Calculated properties

formula	symmetry	system	functional	remark	result
•Si≡Si_2O centre near the interface of Si(001)/SiO2/La:HfO2	-	0.4 Å into the Si from interface 4, the lower (001) face of Si against SiO2, total charge 0, reaction: Si• + H2 → Si-H + H	DFT-HSE06	one path at one site in one model; this method missed its lab check	reaction energy from separated reactants to separated products 0.88 eV
GaF3(01-12) at its fivefold site	-	reaction Ga(OH)* + F* + H2O(g) → Ga(OH)2* + HF(g) at a top Ga atom (originally bonded to 5 F), 2.01 nm² cell	RPBE//r²SCAN+rVV10	not checked against measurements	reaction energy of the ligand's uptake 0.06 eV
4H-silicon carbide	P63mc	complex of a C-on-Si antisite defect and the C self-interstitial (C_Si–C_i), 4H polytype, charge -1, spin 1/2, on the quasi-cubic site of Si, about Cs symmetry, nucleus: C with 1 C at 1.54 Å and 3 Si at 1.88 to 1.99 Å, 1.54 Å from the atom with the most spin	PBEsol on HSE06 geometries	-	isotropic ¹³C hyperfine coupling a -14.1 MHz; axial ¹³C hyperfine coupling b (A∥ = a + 2b) 2.57 MHz; net spin on the atom (in its Voronoi cell) 0.033 electrons
gas-phase ion-pair formation e⁻ + TeMe(OtBu) → TeMe⁻ + OtBu⁺ (rearranged) + e⁻	-	-	CCSD(T)//ωB97X-D3(BJ)	not checked against measurements	thermochemical threshold energy at 0 K 6.55 eV
polar orthorhombic (Pca21) HfO2 with Ho on 6.25% of the cation sites and compensating vacancies on 1.56% of the O sites	-	stress-free, one quasi-random Hf30Ho2O63 cell, uniform polarization reversal with the polar and spacer layers swapping roles	HSE06 on r²SCAN+rVV10 geometries	another path to the same state is lower; 4f levels left out	calculated band gap (at the transition state) 5.12 eV
C on Si's site with added H near the interface of pseudomorphic Si0.75Ge0.25 on Si(001)	-	3.4 Å deep in Si0.75Ge0.25, measured from interface 1	DFT-HSE06	one site in one model	net spin moment (charge state -1) 0.00 μB
gas-phase dissociation BMe3(PMe3)⁺ → BMe3 + PMe3⁺	-	-	ωB97M-V//ωB97X-D3(BJ)	not checked against measurements	dissociation energy at 0 K 0.32 eV
Ti(OiPr)4 adsorbed on chlorinated monoclinic HfO2(-111), with 2.3 terminal Cl and 6.9 bridging Cl per nm²	-	coverage 0.57 per nm², intact	r²SCAN+rVV10	not checked against measurements	adsorption energy (negative if bound) -0.98 eV
β-Si3N4(0001) terminated with 6.0 NH2 and 6.0 NH groups per nm²	-	reaction N-H* + Si3H8 → N-SiH2(SiH3)* + SiH4 (first ligand exchange), in-plane supercell area of 1.50 nm²	rev-vdW-DF2//r²SCAN+rVV10	not checked against measurements	adsorption energy before reaction (negative if bound) -0.42 eV; reaction energy (from the separated reactants to the separated products) -0.59 eV; reaction energy (from the separated reactants to the separated products, at the best site found) -0.68 eV; reaction energy (from the separated reactants to the adsorbed products, before desorption) -0.81 eV; desorption energy of the gaseous product 0.21 eV
Si3N4/Al0.25Ga0.75N (polar faces)	-	N dangling bond (backed by two Si) (charge -1; 3.5 Å into the amorphous Si3N4 from the interface at the N face (000-1) of Al0.25Ga0.75N; nearest its centre are N at 0.0 Å, Si at 1.6 Å and Si at 1.7 Å) in a stack	PBEsol on HSE06 geometries	atoms' shifts narrowly missed their lab check; one small model of the interface	initial-state N 1s binding-energy shift caused by the defect (one atom 3.3 Å from the defect's centre) -0.46 eV; initial-state Si 2p binding-energy shift caused by the defect (one atom 3.3 Å from the defect's centre) -0.52 eV
the aqueous cleavage of the Si-O bond of Si(OSiH3)2(O⁻)-OSiH3 (a cluster model of SiO2 in an alkali) by H3PO4	-	3 further explicit waters, etchant at 1 mol/L, associative path	ωB97M-V/C-PCM//B3LYP-D4	this method missed its lab check	Gibbs energy barrier at 25 °C (largest rise from the reactants or any minimum reached first) 50.0 kJ/mol; log10 of the Eyring rate per bond in s⁻¹ (25 °C, 1 mol/L of etchant) 4.0
cleavage of the Ge–Si bond by aqueous NH2O⁻ in the GeH(SiH3)2-SiH3 cluster model of SiGe	-	extra explicit H2O: 3, etchant: 1 mol/L, pathway: direct, no adduct	LC-ωPBE-D3(BJ)/SMD//B3LYP-D4	this method missed its lab check; no saddle was found, so a constrained structure stands in for it; in ωB97M-V/SMD it lies below a neighboring minimum, so is no barrier from that side	Gibbs energy of the first transition state relative to the separated reactants (Ge-O forms and Ge-Si breaks, 25 °C) 128.6 kJ/mol
BN	F-43m	La on B's site, charge +2, no free-carrier scattering, 1e20 defects/cm³	PBEsol (partly with r²SCAN force constants) + T-matrix and Boltzmann transport	the same calculation in r2SCAN missed its lab check on dopants that give free carriers; from a small supercell, whose images affect the defect strongly	mean phonon-defect scattering rate from the mass change alone (3 THz) 4.3 ns⁻¹; mean phonon-defect scattering rate from the mass change alone (4 THz) 26 ns⁻¹; mean phonon-defect scattering rate from the mass change alone (6 THz) 1000 ns⁻¹; mean phonon-defect scattering rate from the mass change alone (8 THz) 170 ns⁻¹; mean phonon-defect scattering rate from the mass change alone (12 THz) 60 ns⁻¹; mean phonon-defect scattering rate from the mass change alone (16 THz) 59 ns⁻¹
As at the Σ17 (530)[001] symmetric tilt grain boundary in bcc Mo	-	one solute atom per 0.87 nm²	DFT-r2SCAN	only its sign was checked against measurements	Rice-Wang change in the work of separation per solute atom (negative if embrittling) (solute left where the cleavage finds it) -1.90 eV; change in the work of separation per area (solute left where the cleavage finds it) -0.35 J/m²
Nb	Im-3m	free-standing 1.82 nm thick (111) film, 19 atomic layers	RPBE on rescaled r²SCAN geometries	this method missed its lab check on elements' work functions	work function 3.66 eV
cubic tungsten	Im-3m	atomic oxygen adsorbed on the (110) surface, unreconstructed vicinal (5 4 -1) surface, steps along [1-11], terrace width 11.6 Å, one O per 8.2 Å of step length, O at a step site coordinated to 1 terrace and 2 step-foot W atoms	DFT-PBEsol	-	height above the unrelaxed step edge -0.95 Å; offset from the unrelaxed step edge towards the lower terrace 2.31 Å; shortest O-W distance 2.04 Å
Ni segregant at the Al-terminated Ir(111)/α-Al2O3(0001) coincidence interface	-	areal solute density 1/0.77 nm⁻², commensurate 3:1 surface cells, θ = 30°, ε(Al2O3) = -1.1%, -1.1%	DFT-PBEsol	not checked against measurements; an idealized interface, with no sites tried inside the Al2O3; the cell's two interfaces act on each other across the thin layer	segregation energy from a substitutional site in bulk Ir (negative if bound) (most stable site) -0.25 eV
gallium nitride	-	complex of a P dopant on a N site and the Ga self-interstitial (P_N–Ga_i), overall spin moment 0 μB when the defect charge is +3, 1 μB when it is +2, metastable arrangement when it is +2	HISS	one charge is never the lowest (negative U); from an extrapolated curve; such barriers missed their lab check, and real ones can be far lower	classical capture barrier from the configuration-coordinate curves (electron capture at charge +3) 0.23 eV
gallium arsenide	-	complex of a C dopant on an As site and a Ga-on-As antisite defect (C_As–Ga_As), charge 0, spin 1/2, about Cs symmetry, nucleus: Ga with 4 As at 2.45 to 2.46 Å, 6.17 Å from the atom with the most spin, mean of 2 alike	r²SCAN on HSE06 geometries	probably depends on the cell's size	net spin on the atom (in its Voronoi cell) 0.017 electrons
baddeleyite (zirconia)	-	complex of a Ga dopant on a Zr site and a Ti dopant on a Zr site (Ga_Zr–Ti_Zr), charge 0, spin 1/2, about C1 symmetry, nucleus: Zr with 7 O at 2.05 to 2.23 Å, 2.15 Å from the atom with the most spin	DD-PBE0 on HSE06 geometries	a lower, rearranged state exists	net spin on the atom (in its Voronoi cell) -0.015 electrons
ordered Hf0.5Zr0.5O2	Pc	complex of an Y dopant on a Zr site and interstitial H (Y_Zr–H_i), overall spin moment 1 μB when the defect charge is +1, 0 μB when it is 0, metastable arrangement when it is 0	DFT-r2SCAN	the same atoms are lower as another defect; one charge would lose its carrier to a band; the host also self-traps holes; from an extrapolated curve; such barriers missed their lab check, and real ones can be far lower	classical capture barrier from the configuration-coordinate curves (hole capture at charge 0) 0.24 eV; Marcus capture barrier (hole capture at charge 0) 0.25 eV
indium phosphide	-	complex of a B dopant on an In site and interstitial H (B_In–H_i), charge +1, C3v symmetry, atom: the defect's H, with 1 P as neighbours	DFT-r2SCAN	-	on-site force constant (stiffest axis, with all other atoms held) 19.6 eV/Å²; on-site force constant (middle axis, with all other atoms held) 1.12 eV/Å²; on-site force constant (softest axis, with all other atoms held) 1.11 eV/Å²; harmonic zero-point energy with H less that with D 61 meV
gas-phase abstraction Rh(C2H4)2(acac) + NH2 → Rh(CH3C(O)CHC(CH2)O)(C2H4)2 + NH3	-	acac: acetylacetonate	ωB97M-V//ωB97X-D3(BJ)	-	Eckart tunneling factor at the highest transition state (100 °C) 8.2; Eckart tunneling factor at the highest transition state (200 °C) 3.6; Eckart tunneling factor at the highest transition state (300 °C) 2.4; Eckart tunneling factor at the highest transition state (400 °C) 1.9
extra O atom at an interstitial site near the amorphous Al2O3/amorphous SiO2 interface	-	at a depth of 4.7 Å in amorphous Al2O3 from interface 1, bonded to 2 Al + 1 O for q = +1 and to 3 Al for q = -2	TASK	one site in one model; includes a wider rearrangement of the stack; not converged with the cell's size; its depth differs with its charge; the same calculation in HSE06 missed its lab check	effective correlation energy U (charge 0) 1.98 eV
reaction CHCHCH* + O* → CHCHC* + OH* on the Rh(100) surface	-	-	r²SCAN+rVV10//rev-vdW-DF2	not checked against measurements	reaction energy (each species adsorbed separately) 0.20 eV
single W adatom on Mn-substituted Al(111) (Mn in 1/4 of the top layer)	-	-	RPBE	not checked against measurements; the search for paths was incomplete; a lower site may have been missed; the adatom is metastable, as it's lower once it enters or rearranges the surface; the adatom is partly embedded, or the surface buckles under it; the added element's arrangement is assumed	hopping diffusion barrier in the easiest direction 2.525 eV; barrier for exchange with a surface atom 0.306 eV
amorphous GeSe2	-	one Kr atom	transition-state theory on PBE0-D3(BJ) on r²SCAN+rVV10 geometries	not checked against measurements; a learned potential made the glass; uncertain by an order of magnitude or more; a real film may be far more permeable; in some cells one of the path's saddles is unconfirmed, so the barrier may be too low	log10 of the permeability in mol/(m s Pa) (dilute gas, 25 °C, median over 5 cells) -28.6; log10 of the permeability in mol/(m s Pa) (dilute gas, 200 °C, median over 5 cells) -23.3; log10 of the permeability in mol/(m s Pa) (dilute gas, 400 °C, median over 5 cells) -20.6
the reaction NiCp2* → Ni(Cp)* + (Cp)* on Ni/Si-terminated NiSi(010) (axes b < a < c)	-	-	r²SCAN+rVV10//rev-vdW-DF2	the same calculation in rev-vdW-DF2 missed its lab check; the path may rise further; only an estimate, as no saddle converged	activation barrier from the adsorbed reactant 1.06 eV; energy of the transition state relative to the gas-phase reactant -1.01 eV
rutile germanium dioxide	-	Hg dopant on a Ge site (Hg_Ge), total magnetization (μB): 0 for q = +2, 1 for q = +1	DD-r²SCAN	such values missed their lab check	vertical emission energy if radiative (electron capture at charge +2) 3.57 eV; vertical photoionization energy (hole release from charge +2) 1.43 eV
wurtzite ZnO	P63mc	Ag on Zn's site next to interstitial Li, charge +1, spin 1/2, about Cs symmetry, nucleus: O with 3 Zn at 1.95 to 1.99 Å and 1 Ag at 2.03 Å, 2.03 Å from the atom with the most spin	PBEsol on HSE06 geometries	-	isotropic ¹⁷O hyperfine coupling a -9.31 MHz; axial ¹⁷O hyperfine coupling b (A∥ = a + 2b) -21.7 MHz; quadrupole coupling eQVzz/h of ¹⁷O -1.92 MHz; net spin on the atom (in its Voronoi cell) 0.136 electrons
bare Ag(111) substrate	-	ordered monolayer of the phosphonic acid C7H9O3P (R-PO(OH)2 → RPO3H* + ½ H2, R = benzyl), 3.47 molecules/nm², 1 per cell	rev-vdW-DF2	-	mean number of bonds to the surface 3 per molecule; mean bond length from the molecule's O to the surface's Ag 2.40 Å
amorphous In-Ga-Zn oxide (In:Ga:Zn = 2:1:1)	-	O atom (neighbours Ga at 1.98 Å (which has 5 O), In at 2.11 Å (5 O), In at 2.20 Å (6 O), In at 2.32 Å (6 O)), defect-free, quenched sample 8, 1 eV broadening, energy scale calibrated to ZnO's measured peak	LAK with a full core hole on r²SCAN geometries	not checked against measurements; a learned potential made the glass	peak cross-section of the O K-edge absorption (1st of 2 peaks) 1.10 Mb; peak cross-section of the O K-edge absorption (2nd of 2 peaks) 0.80 Mb